* intermetallic Ag2Zn5Ga5 [C2/m, no. 12]: DFT-r2SCAN Re εr at 633 nm wavelength -33, imaginary relative permittivity (2nk) at 633 nm 28
* Li8SrCd4 [I4/mmm]: DFT-r2SCAN Re εr at 633 nm wavelength -14, imaginary relative permittivity (2nk) at 633 nm 6.7
* zirconium sulfide (Zr5S8) [R-3m, no. 166]: DFT-r2SCAN Re εr at 633 nm wavelength 1.4, imaginary relative permittivity (2nk) at 633 nm 2.6
* intermetallic Cu2ZnAl [P4/mmm, no. 123]: DFT-r2SCAN Re εr at 633 nm wavelength 3.7, imaginary relative permittivity (2nk) at 633 nm 27
* C14 Laves phase KPb2: DFT-r2SCAN Re εr at 633 nm wavelength -11, imaginary relative permittivity (2nk) at 633 nm 14
* intermetallic CaLaRh2In4 [Amm2, no. 38]: DFT-r2SCAN Re εr at 633 nm wavelength 1.1, imaginary relative permittivity (2nk) at 633 nm 16
* intermetallic TiAl5 [P6322, no. 182]: DFT-r2SCAN Re εr at 633 nm wavelength -4.5, imaginary relative permittivity (2nk) at 633 nm 29
* intermetallic Pd2PtAu8 [C2/m, no. 12]: DFT-r2SCAN Re εr at 633 nm wavelength -7.3, imaginary relative permittivity (2nk) at 633 nm 16
* ZrTiZn2 [P4/mmm]: DFT-r2SCAN Re εr at 633 nm wavelength -1.2, imaginary relative permittivity (2nk) at 633 nm 23
* tantalum ruthenium phosphide (TaRuP) [Pnma, no. 62]: DFT-r2SCAN Re εr at 633 nm wavelength 10, imaginary relative permittivity (2nk) at 633 nm 30
* AuSe2Br [Cm, no. 8]: r²SCAN+rVV10 Re εr at 633 nm wavelength 6.5, imaginary relative permittivity (2nk) at 633 nm 18
* intermetallic SrCaAg2Bi2 [P-3m1, no. 164]: r²SCAN+rVV10 Re εr at 633 nm wavelength 25, imaginary relative permittivity (2nk) at 633 nm 17
* barium platinum telluride (BaPtTe) [P-6m2, no. 187]: r²SCAN+rVV10 Re εr at 633 nm wavelength 15, imaginary relative permittivity (2nk) at 633 nm 7.1
* SrRu2IrGa4 [R-3m]: DFT-r2SCAN Re εr at 633 nm wavelength 0.80, imaginary relative permittivity (2nk) at 633 nm 13
* Y6Si2BiTe3 [C2/m]: r²SCAN+rVV10 Re εr at 633 nm wavelength 6.5, imaginary relative permittivity (2nk) at 633 nm 11
* intermetallic Zr2Cu2Al3 [Cmcm, no. 63]: DFT-r2SCAN Re εr at 633 nm wavelength -2.3, imaginary relative permittivity (2nk) at 633 nm 16
* intermetallic MgZr3Ru2 [P4/mmm, no. 123]: DFT-r2SCAN Re εr at 633 nm wavelength -4.6, imaginary relative permittivity (2nk) at 633 nm 27
* Sm9Sb5O5 [P4/n, no. 85]: DFT-r2SCAN Re εr at 633 nm wavelength 12, imaginary relative permittivity (2nk) at 633 nm 5.5
* CuScTe2 [P2/m]: r²SCAN+rVV10 Re εr at 633 nm wavelength 8.7, imaginary relative permittivity (2nk) at 633 nm 12
* intermetallic TiCu5 [Cmmm, no. 65]: DFT-r2SCAN Re εr at 633 nm wavelength 9.9, imaginary relative permittivity (2nk) at 633 nm 21
* intermetallic FeCo6Ga [P-6m2, no. 187]: DFT-r2SCAN Re εr at 633 nm wavelength -6.5, imaginary relative permittivity (2nk) at 633 nm 26
* calcium lanthanum copper germanide (CaLaCuGe3) [Fmmm, no. 69]: DFT-r2SCAN Re εr at 633 nm wavelength 6.6, imaginary relative permittivity (2nk) at 633 nm 19
* zinc indium tin sulfide (ZnInSnS4) [Imma, no. 74]: DFT-r2SCAN Re εr at 633 nm wavelength 6.7, imaginary relative permittivity (2nk) at 633 nm 1.1
* intermetallic Hf3Fe2Ir [P4/mmm, no. 123]: DFT-r2SCAN Re εr at 633 nm wavelength 6.3, imaginary relative permittivity (2nk) at 633 nm 19
* intermetallic VRh2Cu [P4/mmm, no. 123]: DFT-r2SCAN Re εr at 633 nm wavelength -5.5, imaginary relative permittivity (2nk) at 633 nm 50
* intermetallic MgRhCu2 [F-43m, no. 216]: DFT-r2SCAN Re εr at 633 nm wavelength -7.7, imaginary relative permittivity (2nk) at 633 nm 16
* BaAg2Zn3 [P6/mmm]: DFT-r2SCAN Re εr at 633 nm wavelength -13, imaginary relative permittivity (2nk) at 633 nm 14
* yttrium ruthenium germanide (Y2RuGe) [Amm2, no. 38]: DFT-r2SCAN Re εr at 633 nm wavelength -3.9, imaginary relative permittivity (2nk) at 633 nm 23
* intermetallic LaMgAuSn [F-43m, no. 216]: DFT-r2SCAN Re εr at 633 nm wavelength -6.7, imaginary relative permittivity (2nk) at 633 nm 22
* palladium aluminum telluride (Pd6AlTe) [P4/mmm, no. 123]: DFT-r2SCAN Re εr at 633 nm wavelength -4.0, imaginary relative permittivity (2nk) at 633 nm 32
* Pu2SbTe [P4/mmm]: r²SCAN+rVV10 Re εr at 633 nm wavelength 6.3, imaginary relative permittivity (2nk) at 633 nm 9.0
* Y2CuAg [Amm2]: DFT-r2SCAN Re εr at 633 nm wavelength -11, imaginary relative permittivity (2nk) at 633 nm 11